Formula & Space group & System & Theory & Result \\
\hline
Rh2 Ti1 & Cmmm & - & r2SCAN & mean Ti Bader volume 9.3 Å^3; mean Rh Bader volume 16.7 Å^3 \\
NaInF4 & P31 & - & r2SCAN & volume 13 Å^3/atom \\
Ba3 Ga1 Sb3 & Cmce & 121Sb Mössbauer resonance & r2SCAN+rVV10 & site-averaged isomer shift δ$_{IS}$ (rel. to InSb) 0.77 mm/s \\
C$_{20}$H$_{15}$BrN$_2$OS & P$\bar{1}$ & - & r2SCAN+rVV10 & S quadrupolar coupling constant C$_Q$ (absolute value) 32.2 MHz; highest NQR transition frequency for S 18.4 MHz; principal EFG component V$_{zz}$ at the Br site 74.3 ×10²¹ V/m²; bromine electric field gradient (EFG) asymmetry parameter 0.08; Br quadrupolar coupling constant C$_Q$ (absolute value) 555 MHz; highest NQR transition frequency for Br 278 MHz \\
As2 Pd1 Se6 Tl2 & P$\bar{3}$ & - & r2SCAN+rVV10 & principal EFG component V$_{zz}$ at the Se site -36.8 ×10²¹ V/m²; selenium electric field gradient (EFG) asymmetry parameter 0.63 \\
CuMn2O6 & P-31m & - & r2SCAN+U+rVV10 & net spin moment 0.3 μB per atom \\
Ni2 Y7 Zn1 & P4/mbm & - & r2SCAN & ⟨q$_{Bader}$⟩(Y) 0.95 e; ⟨q$_{Bader}$⟩(Ni) -2.32 e; ⟨q$_{Bader}$⟩(Zn) -1.99 e \\
TiWMoMn & F-43m & - & r2SCAN & ⟨q$_{Bader}$⟩(Ti) 1.25 e; ⟨q$_{Bader}$⟩(W) -0.40 e; ⟨q$_{Bader}$⟩(Mo) -0.48 e; ⟨q$_{Bader}$⟩(Mn) -0.36 e \\
C$_5$H$_{12}$N$_2$O & C2/c & - & r2SCAN+rVV10 & heat of formation -0.2 eV per atom \\
AuGeS & Pmn21 & - & r2SCAN & L* (CIELAB colour) 72; CIELAB a* 1; b* coordinate in CIELAB colour space -4; C* (CIELAB color) 4 \\
Cs2NaCmI6 & Fm-3m & - & r2SCAN+rVV10 & total magnetization 7 μB per formula unit; saturation magnetization 0.18 T \\
manganese dioxide & Fd$\bar{3}$m & - & r2SCAN+U & ⟨q$_{Bader}$⟩(Mn) 1.99 e; ⟨q$_{Bader}$⟩(O) -0.99 e \\